Calculated properties

PBEsol on HSE06 geometries gives substitutional Ba on the Hf site complexed with substitutional Ti on the Hf site in monoclinic hafnium dioxide (P2₁/c, #14) (charge -1, spin 1/2, about C1 symmetry, nucleus: Hf with 7 O at 2.01 to 2.32 Å, 2.11 Å from the atom with the most spin) (remark: this charge is never the stable one) a net unpaired spin inside the atomic Voronoi polyhedron of -0.001 electrons.
DD-PBE0 on HSE06 geometries predicts that Pt at a substitutional site complexed with S at a substitutional site in diamond cubic silicon (Fd-3m, #227) (charge 0, spin 1, about C3v symmetry, nucleus: Si with 4 Si at 2.35 to 2.36 Å, 6.05 Å from the atom with the most spin, mean of 3 alike) (remark: the ground state is unsure; sensitive to the k-mesh) has a net unpaired spin inside the atomic Voronoi polyhedron of 0.013 electrons.
r2SCAN on HSE06 geometries predicts that substitutional Sc on the Si site complexed with F in an interstitial position in 4H-silicon carbide (4H polytype, charge -1, spin 1/2, on the quasi-cubic site of Si, about C1 symmetry, nucleus: Si with 4 C at 1.87 to 1.89 Å, 4.38 Å from the atom with the most spin) (remark: this charge is never the stable one) has a net unpaired spin inside the atomic Voronoi polyhedron of 0.017 electrons.
DD-PBE0 on HSE06 geometries gives substitutional Tc on the Ga site in zinc-blende gallium(III) phosphide (F-43m, #216) (charge -1, spin 1/2, about C3v symmetry, nucleus: Tc with 4 P at 2.29 to 2.33 Å, part of the defect and with the most spin) a net unpaired spin inside the atomic Voronoi polyhedron of 0.497 electrons.
r2SCAN on HSE06 geometries gives substitutional Cr on the La site in hexagonal lanthanum(III) oxide (P-3m1, #164) (charge 0, spin 3/2, about Cs symmetry, nucleus: La with 7 O at 2.36 to 2.80 Å, 3.97 Å from the atom with the most spin, mean of 2 alike) a net unpaired spin inside the atomic Voronoi polyhedron of 0.007 electrons.
r2SCAN on HSE06 geometries gives substitutional Sr on the Hf site complexed with substitutional W on the Hf site in HZO (HfZrO₄) (Pc, #7) (polar orthorhombic phase, Hf and Zr in alternate (001) planes, charge -2, spin 1, about C1 symmetry, nucleus: Hf with 7 O at 2.04 to 2.25 Å, 3.49 Å from the atom with the most spin) a net unpaired spin inside the atomic Voronoi polyhedron of 0.004 electrons.
DD-PBE0 on HSE06 geometries gives Rh on Ga's site in wurtzite GaN (P63mc) (charge -1, spin 3/2, about C3v symmetry, nucleus: Rh with 4 N at 2.13 Å, part of the defect and with the most spin) a net unpaired spin inside the atomic Voronoi polyhedron of 2.067 electrons.